{"compound": "low-density amorphous structure of InGaZnO4 at 5.53 grams per cubic centimetre", "system": "H atom (of a hydroxyl; nearest O at 0.970 and 2.29 Å; its O has Zn at 1.99 Å (which has 4 O), Ga at 2.07 Å (5 O), In at 2.22 Å (3 O)) at interstitial H (charge -1; as a hydroxyl; nearest metals Zn at 2.5 Å, Ga at 2.6 Å, In at 2.7 Å, Zn at 2.8 Å and Ga at 3.0 Å)", "method": "LAK on r²SCAN geometries", "remark": "such values missed their lab check, which had only other elements; a learned potential made the glass; the structure isn't a minimum in HSE06; metals trap two of the electrons, and in HSE06 such forms are almost never as stable as charge +1; includes a lasting rearrangement of the glass", "²H C_Q [MHz]": 0.284, "EFG asymmetry parameter η": 0.01}